{"compound": "wurtzite aluminium nitride", "space_group": "#186", "system": "Zr-Si pair (ZrAl–SiAl), charge +1, spin 1/2, about C1 symmetry, nucleus: N with 1 Si at 1.73 Å, 2 Al at 1.91 to 1.92 Å and 1 Zr at 2.16 Å, 2.16 Å from the atom with the most spin", "method": "r²SCAN on HSE06 geometries", "¹⁴N nuclear quadrupole coupling constant [MHz]": -1.07, "atomic spin population (Voronoi partitioning) [electrons]": 0.051}